Calculations on the (11-20) surface of BaSrZn2SiSn [P3m1] (4.4 Å film) with HSE06 hybrid DFT yield a calculated band gap of 0.86 eV. With HSE06 hybrid DFT, we obtain for the (100) surface of YRhAu2 [I4/mmm] (6.0 Å film) a calculated band gap of 0.00 eV. Calculations on Mg₃MnO₄ (100) [I4/mmm] (4.3 Å film) with DFT (PBEsol) (remark: not the ground state) yield a calculated band gap of 0.23 eV. With OFR2, we obtain for copper gallium telluride (CuGaTe₂) [P3m1] a calculated band gap of 0.00 eV. Measurements on CuGaTe2 (I-42d) find a band gap of 1.24 eV (300 K, p-type).